First-principles data

DFT-HSE06 run on KSn2I5 (Fmmm), In substituting for Sn, 1 in 8 (remark: doubtful: the cells may differ in a second way, such as a distortion that only some of them made, so their differences needn't come from the stated change) finished: calculated width of the largest electronic gap close to EF = 1.531 eV, calculated energy gap between occupied and unoccupied states = 0.000 eV